reaction Ru(acac)2(CO)2(g) + 5 H2(g) → Ru(s) + 6 CO(g) + 6 CH4(g), acac: acetylacetonate | rev-vdW-DF2 (remark: this method missed its lab check, putting depositions too far uphill) | ΔE_rxn (electronic) 2.10 eV | ΔrG at 200 °C, pi = 1 bar for every gas -2.55 eV | ΔrG at 300 °C, pi = 1 bar for every gas -3.54 eV | ΔrG at 400 °C, pi = 1 bar for every gas -4.50 eV
reaction MoCp(CO)2(NO)(g) + 1/4 CH3CH(CH3)OH(g) → Mo(s) + 1/4 CH3C(CH3)O(g) + 11/8 CH2CHCCH(g) + 3/2 CO2(g) + 1/2 N2(g) | rev-vdW-DF2 (remark: this method missed its lab check, putting depositions too far uphill) | ΔE_rxn (electronic) 1.72 eV | ΔrG at 200 °C, pi = 1 bar for every gas -0.25 eV | ΔrG at 300 °C, pi = 1 bar for every gas -0.63 eV | ΔrG at 400 °C, pi = 1 bar for every gas -1.00 eV